[DFT-HSE06] MgBe₂F₆ in #72: average volume per atom = 13.5 Å³/atom
[r2SCAN+rVV10] tin(IV) chloride in #14: computed band-gap energy = 3.75 eV
[DFT-r2SCAN] ErPt₂Ga in #194: bulk elastic modulus = 150 GPa
[DFT-r2SCAN] InV6Se8 in P-3: calculated density = 5.75 g/cm^3, decomposition energy ΔEd (compound minus competing phases) = 53 meV/atom, cohesive energy per atom = 4.33 eV/atom